{"compound": "FeCoNi2Pt4", "space_group": "I4/mmm", "method": "DFT-r2SCAN", "cell volume per atom [Å³/atom]": 13.4}
{"compound": "In5GaN4As2", "space_group": "P1", "system": "substitutional P impurity at the As site (P_As) (next to 1 Ga and 3 In), 1/4 substitution", "method": "HSE12", "DOS within ~0.4 eV of EF [states/eV per atom]": 0.029}
{"compound": "CuI", "system": "neutral I vacancy in a sheet, 36-atom cell", "method": "HISS", "ionization potential [eV]": 6.10}
{"compound": "CaAuZn2Ge", "space_group": "I4mm", "system": "neutral Ca-on-Au antisite defect (Ca_Au), 25-atom cell, chemical potentials of the pure elements", "method": "DFT-PBEsol", "E_form [eV]": 2.00}
{"compound": "Pt2S2SeTe", "space_group": "Cm", "system": "substitutional Cr impurity at the Pt site (Cr_Pt) (next to 1 S, 2 Se and 3 Te), 1/12 substitution", "method": "DFT-HSE06", "DOS within ~0.4 eV of EF [states/eV per atom]": 0.117, "spin polarization around the Fermi energy [%]": 2.50, "total magnetic moment per cell [μB]": 2.974, "largest atomic spin magnetic moment [μB]": 3.074}
{"compound": "Mg5Rh6P", "space_group": "C2/m", "system": "substitutional Ni impurity at the Rh site (Ni_Rh) (13-fold site), 1/12 substitution", "method": "DFT-r2SCAN", "length of lattice vector a [Å]": 7.509, "b-axis length [Å]": 12.79, "cell length c [Å]": 4.304, "⟨dNN⟩ (dopant site, 13-fold coordination) [Å]": 2.744, "relative change in mean atomic volume [%]": -0.366}
{"compound": "La3Co", "space_group": "Pnma", "system": "(100) facet, 10.4-Å-thick slab", "method": "DFT-r2SCAN", "DOS within ~0.2 eV of EF [states/eV per atom]": 1.183}
{"compound": "Ti2CuAl", "space_group": "P21/m", "system": "(001) facet, 7.5-Å-thick slab", "method": "DFT-PBEsol", "DOS within ~0.2 eV of EF [states/eV per atom]": 1.646}
{"compound": "Hf3N4", "space_group": "C2/m", "system": "substitutional Lu impurity at the Hf site (Lu_Hf) (site 2 of 2), 1/12 substitution", "method": "TPSSh", "remark": "doubtful", "total magnetic moment per cell [μB]": 0.500, "largest atomic spin magnetic moment [μB]": 0.038}
{"compound": "TiVAl2", "space_group": "I4/mmm", "method": "DFT-HSE06", "DOS within ~0.4 eV of EF [states/eV per atom]": 0.441}
{"compound": "K2SrZn2S4", "space_group": "C2/m", "system": "(010) facet, 6.0-Å-thick slab", "method": "DFT-HSE06", "average distance from each atom to its closest neighbor [Å]": 2.518, "film thickness measured between the outermost atomic centers [Å]": 7.022, "smallest interatomic separation [Å]": 2.213}
{"compound": "BaTeS3", "space_group": "Pnma", "system": "(001) facet, 11.0-Å-thick slab", "method": "HISS", "calculated band-gap energy [eV]": 3.19}
{"compound": "La4PSe2S", "space_group": "I4/mmm", "method": "HSE12s", "calculated band-gap energy [eV]": 0.00}
{"compound": "Ti2NAs", "space_group": "R3m", "system": "neutral As vacancy defect (v_As), 28-atom cell, chemical potentials of the pure elements", "method": "SG4", "remark": "doubtful: it includes the strain energy of another functional's geometry", "E_form [eV]": 2.54}
{"compound": "Zr4GaSnC2", "space_group": "P-6m2", "method": "DFT-HSE06", "remark": "doubtful: it includes the strain energy of another functional's geometry", "E_f [eV per atom]": -0.91}
{"compound": "RbCrC2O6", "space_group": "R-3", "system": "neutral Cr vacancy defect (v_Cr), 40-atom simulation cell", "method": "DFT-r2SCAN", "average outward breathing displacement of the defect's nearest neighbours [Å]": 0.254, "greatest distance moved by any host atom [Å]": 0.404}
{"compound": "TlCl3", "space_group": "C2/m", "method": "PET-OMat-S+D3(BJ) (machine-learned potential)", "E_f [eV per atom]": -0.97, "experiment": "formation enthalpy -315.1 kJ/mol (monoclinic, 298 K)"}
{"compound": "InNiGe", "space_group": "F-43m", "system": "neutral Ni-on-Ge antisite defect (Ni_Ge), 24-atom simulation cell", "method": "BEEF-vdW", "DOS within ~0.4 eV of EF [states/eV per atom]": 0.500}
{"compound": "orthorhombic CuGeO3", "space_group": "Pmma", "system": "Ag substituting for Ge, 1 in 8", "method": "r2SCAN+rVV10", "remark": "not the ground state", "ΔE_sub [eV]": 6.65}
{"compound": "ordered Sn0.25Si0.25Ge0.5", "space_group": "Pmc21", "system": "(010) facet, d_slab = 7.1 Å, hydrogen termination", "method": "LAK", "ionization potential [eV]": 4.49}
{"compound": "ScTiTaO6", "space_group": "P42nm", "method": "DFT-PBEsol", "low-frequency dielectric constant": 59.2}
{"compound": "Tl2ReCl2Br4", "space_group": "C2/m", "system": "(110) facet, 11.5-Å-thick slab", "method": "PBEsol+SOC", "remark": "not the ground state; doubtful: it includes the strain energy of another functional's geometry", "specific surface energy [J m⁻²]": 0.04}
{"compound": "Cs2CdGeSO3", "space_group": "P1", "method": "DFT-HSE06", "calculated band-gap energy [eV]": 3.56}
{"compound": "HfTi5C3", "space_group": "C2/m", "system": "neutral C vacancy defect (v_C) (site 4 of 4), 36-atom cell, chemical potentials of the pure elements", "method": "DFT-HSE06", "remark": "doubtful: it includes the strain energy of another functional's geometry", "E_form [eV]": 2.75}
{"compound": "YFePd6", "space_group": "P4/mmm", "system": "neutral Y vacancy, 32-atom cell, from the pure elements", "method": "DFT-HSE06", "remark": "doubtful: it includes the strain energy of another functional's geometry", "E_form [eV]": 5.54}
{"compound": "alpha-NiS", "space_group": "P63/mmc", "system": "P substituting for S, under -1.5% of biaxial strain in the (0001) plane, 5.56% P", "method": "DFT-PBEsol", "DOS within ~0.4 eV of EF [states/eV per atom]": 0.671}
{"compound": "Fe3PtPd2", "space_group": "Pmmm", "method": "DFT-PBEsol", "remark": "without LO-TO splitting", "highest phonon wavenumber at q = 0 (without LO–TO splitting) [1/cm]": 247}
{"compound": "PdCoO2 delafossite", "system": "substitutional As impurity at the O site (As_O), 1/14 substitution", "method": "DFT-HSE06", "remark": "doubtful", "DOS within ~0.4 eV of EF [states/eV per atom]": 0.107}
{"compound": "PdV2Te6", "space_group": "C2/m", "system": "sheet, 2 layers", "method": "rVV10", "net magnetic moment μ [μB per atom]": 0.29}
{"compound": "Na2Li2HfO4", "space_group": "C2/m", "system": "(001) facet, 6.1-Å-thick slab", "method": "DFT-r2SCAN", "average distance from each atom to its closest neighbor [Å]": 2.020, "film thickness measured between the outermost atomic centers [Å]": 4.573, "smallest interatomic separation [Å]": 1.856}
{"compound": "Pd3Ni2", "space_group": "C2/c", "method": "DFT-PBEsol", "remark": "without LO-TO splitting", "highest phonon wavenumber at q = 0 (without LO–TO splitting) [1/cm]": 263}
{"compound": "AgCu2Al4", "space_group": "I4mm", "system": "(100) facet, 5.5-Å-thick slab", "method": "DFT-HSE06", "remark": "doubtful: it includes the strain energy of another functional's geometry", "specific surface energy [J m⁻²]": 1.08}